DFT results

The N–P complex (N_C–P_Si) in 4H-silicon carbide (polytype 4H, total charge Q = 0, local symmetry Cs) was studied in HSE06 at r2SCAN's lattice, where its average P–C bond length over 3 bonds to the defect P equals 1.803 Å and its average N–Si bond length over 3 bonds to the defect N equals 1.780 Å.